First-principles data

Sn2Si2Ge (R3m), -2.4% uniaxial strain along [0001]
functional: r2SCAN
calculated band gap: 0.00 eV

Ag2Cu2TiTe4 (I-42m)
functional: HSE06
formation energy: -0.43 eV/atom

BaSrHfS4 (P21/m)
functional: r2SCAN
lowest optical phonon at the zone centre (negative if imaginary): -55.14 cm⁻¹
mean electronic relative permittivity: 4.391
long-wavelength refractive index (mean over directions): 2.095

In3AlN4 (#215)
functional: N12
highest zone-centre vibration of the computed cell: 642.2 cm⁻¹
energy of mixing from AlN and InN in the F-43m structure: 43.57 meV/atom

GaInKNaF6 (#216)
functional: LDA
elastic Debye temperature: 322.6 K

Sn2ZrSc3 (#115)
functional: r2SCAN
resistivity from phonons at 300 K (in the basal plane): 74.43 μΩ cm
resistivity from phonons at 300 K (along c): 134.1 μΩ cm
electron-phonon coupling constant λ: 0.460
electrons' mean free path at 300 K: 3.139 nm

TiMo3 (Immm)
functional: r²SCAN+SOC
density of states within about 0.4 eV of the Fermi level: 0.662 states/eV per atom

Hg4MgSe2Te3 (#160)
functional: r2SCAN
remark: without LO-TO splitting
highest zone-center phonon: 260 cm-1

Ga2AlRb3O6 (#12)
functional: r2SCAN
hole mass (harmonic mean over directions): 1.432 m_e
shear modulus (Hill average): 65.26 GPa
Young's modulus (Hill average): 166.7 GPa
Poisson's ratio (Hill average): 0.277
longitudinal speed of sound in a polycrystal: 6.138 km/s

Zn2CdMgO4 (#25)
functional: r2SCAN
formation energy: -1.80 eV/atom

PtW (#51)
functional: r2SCAN
elastic Debye temperature: 371.6 K

PtIrTi4 (#123)
functional: r2SCAN
resistivity times mean free path, ρλ (along c): 19.54 10⁻¹⁶ Ω m²

HgAgFrS2 (#119)
functional: PET-MAD-S 1.6+D3(BJ) (machine-learned potential)
elastic constant C44: 17.66 GPa
Poisson's ratio (Hill average): 0.282
longitudinal speed of sound in a polycrystal: 2.715 km/s
transverse speed of sound in a polycrystal: 1.496 km/s
elastic Debye temperature: 164.7 K

Al4PN3 (P-43m)
functional: LDA
formation energy: -1.20 eV/atom

HfSSe (P21/m)
functional: r²SCAN+rVV10
lowest optical phonon at the zone centre (negative if imaginary): 59.19 cm⁻¹

In4BNP4 (#160)
functional: PET-OMAD-S (machine-learned potential)
bulk modulus: 80 GPa